Calculated properties

Cd4SSe3 in Pm | PBE0@PBE | calculated bandgap energy 2.26 eV
SiGe in P21/m, +2% biaxial strain in the (001) plane, other dimensions held | GFN1-xTB (tight binding) | lowest optical phonon frequency at Γ (imaginary shown as negative) 73.17 cm⁻¹
NbOBrI, 2D form, -1.5% biaxial strain in its plane | HSE06@PBE | IP 5.64 eV
GaAlPAs in P3m1, +1% biaxial strain in the (0001) plane, other dimensions held | GW (G₀W₀@PBE) | calculated bandgap energy 1.74 eV
Ca3Mg3N4 in P2/m | DFT-r2SCAN | volume 15.8 A^3/atom
Ge6SeTe5 in Cm, +2% biaxial strain in the (001) plane | DFT (LDA) (remark: doubtful: the gap is so narrow that the bands may be inverted) | m_e* 0.24 m0
PbSe, sheet | DFT (LDA) | conduction band minimum below the vacuum level 3.48 eV
LiInF2 in P4/mmm | SevenNet-0 (machine-learned potential) | bulk modulus B 32 GPa